First-principles data

Compound & Symmetry & Case & Method & Substitution energy [eV] \\
\hline
ordered Sc$_{0.5}$In$_{0.5}$N & P1, No. 1 & titanium on the scandium site (site 3 of 3), on 1 of 6 sublattice sites & r2SCAN & 1.05 \\